Computed values

hexagonal KAs4O6Br (P6/mmm, #191) / vdW-DF-cx / net spin moment 0.00 μB/atom
monoclinic WOSBr6 (C2, #5) / r2SCAN+rVV10 / net spin moment 0.00 μB/atom
Ca2PtBi (P4/mmm) / GGA-PBE / net spin moment 0.00 μB/atom
rhombohedral TlIF6 (R-3, #148) / r2SCAN+rVV10 / net spin moment 0.00 μB/atom
monoclinic LiSbP2Se6 (P2_1, #4) / r²SCAN / net spin moment 0.00 μB/atom
orthorhombic MgCuAl (Pnma, #62) / LDA / net spin moment 0.00 μB/atom
orthorhombic YRhC2 (Amm2, #38) / r²SCAN / net spin moment 0.00 μB/atom
hexagonal Ti2PoS3 (P-6m2, #187) / rev-vdW-DF2 (remark: the magnetic order is undecided) / net spin moment 0.18 μB/atom